DFT results

Calculations on neutral nitrogen in an interstitial position in tetragonal Ir₃Ni₄ (#139) (35-atom cell) with HISS yield a density of states within about 0.4 eV of the Fermi level of 0.632 states/eV per atom.
Calculations on monoclinic Cu₃AgBi₂O₆ (#14) with DFT (PBEsol) yield a density of states within about 0.4 eV of the Fermi level of 0.426 states/eV per atom, a shear modulus (Hill average) of 22.10 GPa, a Young's modulus (Hill average) of 62.30 GPa, a Poisson's ratio (Hill average) of 0.409, a longitudinal speed of sound in a polycrystal of 4.171 km/s and a transverse speed of sound in a polycrystal of 1.633 km/s.
With DFT (PBEsol), we obtain for cubic Cs₂AgPbCl₆ (#225) a density of states within about 0.4 eV of the Fermi level of 0.150 states/eV per atom, a shear modulus (Hill average) of 11.54 GPa, a Young's modulus (Hill average) of 30.90 GPa, an elastic constant C11 of 52.52 GPa, an elastic constant C12 of 21.64 GPa and an elastic constant C44 of 9.49 GPa.
With HSE06 hybrid DFT, we obtain for a silver substitutional on platinum in tetragonal SrPtGa₃ (#107) (1 in 5) a density of states within about 0.4 eV of the Fermi level of 0.358 states/eV per atom.
With HSE12s, we obtain for a neutral Pt vacancy in TiWCoPt (Pmmm) (32-atom cell) a density of states within about 0.4 eV of the Fermi level of 0.639 states/eV per atom.
With WC, we obtain for a molybdenum substitutional on gold in tetragonal Nb₃Au₂ (#139) (1 in 10) a density of states within about 0.4 eV of the Fermi level of 0.760 states/eV per atom.
Calculations on a neutral nickel antisite on the gold site in trigonal Ni₂AuSn₂ (#156) (30-atom cell) with rMS-RPBEl yield a density of states within about 0.4 eV of the Fermi level of 0.423 states/eV per atom.
Calculations on rhombohedral PdNi₃GeSi₃ (#146) with HSE06 hybrid DFT yield a density of states within about 0.4 eV of the Fermi level of 0.273 states/eV per atom.
With r2SCAN meta-GGA, we obtain for monoclinic WTi₃Mo₂C₆ (#12) a density of states within about 0.4 eV of the Fermi level of 0.315 states/eV per atom.
With SOGGA, we obtain for trigonal MgYIn (#157) a density of states within about 0.4 eV of the Fermi level of 0.354 states/eV per atom.
Calculations on Ni5S7O (Cm) with r2SCAN meta-GGA yield a density of states within about 0.4 eV of the Fermi level of 0.568 states/eV per atom.
Calculations on Ga substituting for Al in La6Al2NO (Fm-3m) (1 in 8) with r2SCAN meta-GGA yield a density of states within about 0.4 eV of the Fermi level of 0.527 states/eV per atom.
Calculations on trigonal Ta₅Nb₅C₂N₃ (#156) with DFT (PBEsol) yield a density of states within about 0.4 eV of the Fermi level of 0.383 states/eV per atom.
Calculations on Ir7NiSn2Ge2 (Cm) with HSE06 hybrid DFT yield a density of states within about 0.4 eV of the Fermi level of 0.422 states/eV per atom.
With r2SCAN meta-GGA, we obtain for cubic Ti₄Fe₄CoIr₃In₄ (#215) (remark: doubtful) a density of states within about 0.4 eV of the Fermi level of 0.825 states/eV per atom, a spin polarisation near the Fermi level of -36.19 % and a largest spin moment on one atom of 2.491 μB.
With BEEF-vdW, we obtain for a neutral zinc antisite on the silver site (site 4 of 4) in tetragonal Ag₉Zn₂Ga (#123) (24-atom cell) a density of states within about 0.4 eV of the Fermi level of 0.285 states/eV per atom.